Computed values

According to HSE06, magnesium indium arsenide (MgInAs) (R$\bar{3}$m) has a computed band gap of 0.00 eV.

At the r²SCAN level, InZr2(PO4)3 (R-3c) shows an elastic constant C$_{11}$ of 173 GPa, an elastic constant C$_{12}$ of 88.8 GPa, an elastic constant C$_{13}$ of 105 GPa, an elastic constant C$_{33}$ of 189 GPa, an elastic constant C$_{44}$ of 72.2 GPa and an elastic constant C$_{14}$ of -13.1 GPa.